Task: estimate the DFT-r2SCAN result for an O atom (bonded to 2 Ga and 1 Zn at 1.81 to 1.97 Å) in amorphous InGaZnO4 of low density (5.24 g/cm³) (defect-free, quenched sample 3) (remark: such values missed their lab check; a learned potential made the glass).
Answer: oxygen-17 quadrupolar coupling C_Q 5.18 MHz and asymmetry parameter η of the electric field gradient tensor 0.83